First-principles data

With r2SCAN, we obtain for SrCaAs2O7 (P-1) a volume per atom of 14.0 Å³ per atom. With r2SCAN, we obtain for BaPbMnSe3 (Cmcm) an average spin moment per Mn atom including induced moments of 4.94 Bohr magnetons. Calculations on La6P2NTe3 (C2/m) with r2SCAN+rVV10 yield an interband contribution to ε_2 at 0.5 eV of 13, an interband contribution to ε_2 at 0.75 eV of 6.9, an interband contribution to ε_2 at 1 eV of 8.7, an interband contribution to ε_2 at 1.25 eV of 6.7, an interband contribution to ε_2 at 1.5 eV of 3.0 and an interband contribution to ε_2 at 2 eV of 2.7. With r2SCAN, we obtain for ScIrZn2 (Pmmn) an ε′(633 nm) of 17 and an ε″(633 nm) of 17. Calculations on Ti2WPd (P4/mmm) with r2SCAN (remark: metallic, and in good metals electrons carry most of the heat) yield a κ_el at 300 K from the Wiedemann–Franz relation of 41 W/(m K), a bulk-to-shear modulus ratio of 2.88, a v_l of 5.12 km/s, a S-wave velocity V_S of 2.50 km/s, a Debye-averaged speed of sound of 2.80 km/s, a θ_D of 333 K and a minimum lattice thermal conductivity κ_min of 0.90 W/(m K). Calculations on CaMnO2Br (C2/m) with r2SCAN+U yield a closest Mn–O contact distance of 1.88 Å, a closest Ca–O contact distance of 2.30 Å and a closest Ca–Br contact distance of 2.97 Å. With r2SCAN, we obtain for Sc2Ni2Sn (Immm) a DOS at E_F with SOC of 0.61 per eV per atom. With r2SCAN, we obtain for LaY3V4O16 (C222) a principal EFG component V_zz at the La site of -3.39 ×10²¹ V/m², an asymmetry parameter η of the La EFG tensor of 0.13, an absolute value of eQV_zz/h at the lanthanum nucleus of 16.9 MHz and a La NQR frequency ν_NQR (highest line) of 3.61 MHz. With r2SCAN, we obtain for KMgAlH6 (P312) a volume per atom of 13.1 Å³ per atom. With r2SCAN with spin–orbit coupling, we obtain for BiInS3 (P21/m) a valence-band spin splitting Δ_v of 0.00 meV, a coefficient α of the SOC-induced valence-band spin splitting of 0.00 eV Å, a conduction-band spin splitting Δ_c of 0.00 meV and a coefficient α of the linear-in-k spin splitting in the conduction band of 0.00 eV Å. With r2SCAN, we obtain for SrCu2GeS4 (Pmn21) an electron density-of-states effective mass of 0.24 mₑ, a N_C (300 K) of 2.9e+18 cm^-3, a gap to the next-higher conduction band of 0.71 eV, a hole mass of 1.2 mₑ, a hole DOS mass m_dh of 1.5 mₑ and an effective density of states for holes at T = 300 K of 4.7e+19 cm^-3. With r2SCAN, we obtain for VFe6Pd12 (R-3) a volume per atom of 14.2 Å³ per atom.